First-principles data

r2SCAN meta-GGA run on CaMg₂Bi₂ [P3̄m1, trigonal], at 0.5 GPa (remark: without LO-TO splitting) finished: highest zone-center phonon frequency = 243 cm-1